At the rev-vdW-DF2 level, an isolated Mg adatom on the bare InP(110) surface (adsorbed without reacting with the surface) (remark: the same calculation in r2SCAN+rVV10 missed its lab check; the intact adatom is only metastable) shows a −E$_{ads}$, relative to the free atom (positive for stable adsorption) of 1.49 eV.
At the DFT (PBEsol) level, a single Co adatom on hydroxylated monoclinic HfO2(-111), with 2.3 terminal OH and 2.3 bridging OH per nm² (adsorbed without reacting with the surface) (remark: the same calculation in r2SCAN+rVV10 missed its lab check) shows a −E$_{ads}$, relative to the free atom (positive for stable adsorption) of 2.87 eV.
According to r2SCAN+rVV10, an adsorbed Sb monomer on TiN(111) with a full NH overlayer that continues the N sublattice (adsorbed without reacting with the surface) (remark: this method missed its lab check; the intact adatom is only metastable; an idealized termination) has a −E$_{ads}$, relative to the free atom (positive for stable adsorption) of 0.55 eV.
According to r2SCAN+rVV10, a single Ru adatom on α-cristobalite SiO2(101) with 2.4 OSiMe3 and 2.4 OH per nm² (adsorbed without reacting with the surface) (remark: this method missed its lab check; rests on an intact structure that is metastable against reacting with the surface) has a −E$_{ads}$, relative to the free atom (positive for stable adsorption) of 0.92 eV.
At the DFT (PBEsol) level, a single In adatom on β-Si3N4(10-10) with 4.5 NH2 and 4.5 NH per nm² (adsorbed without reacting with the surface) (remark: the same calculation in r2SCAN+rVV10 missed its lab check) shows a −E$_{ads}$, relative to the free atom (positive for stable adsorption) of 0.76 eV.
At the DFT (PBEsol) level, an isolated In adatom on clean, distorted cubic TaN(100) (adsorbed without reacting with the surface) (remark: the same calculation in r2SCAN+rVV10 missed its lab check; a soft, vacancy-free slab, unlike the real crystal) shows a −E$_{ads}$, relative to the free atom (positive for stable adsorption) of 2.43 eV.
At the r2SCAN+rVV10 level, an isolated Ta adatom on the bare RuAl(110) surface (adsorbed without reacting with the surface) (remark: this method missed its lab check; the program warned about an electronic state; the slab's magnetism may be an artefact) shows a −E$_{ads}$, relative to the free atom (positive for stable adsorption) of 7.54 eV.
At the DFT (PBEsol) level, a single Bi adatom on bare β-Mo2N(001) (unreacted with the surface) (remark: the same calculation in r2SCAN+rVV10 missed its lab check) shows a −E$_{ads}$, relative to the free atom (positive for stable adsorption) of 4.47 eV.